First-principles data

compound & space group & method & remark & computed bandgap [eV] \\
\hline
hexagonal C1 N2 Sn1 & No. 194 & HSE & doubtful & 0.47 \\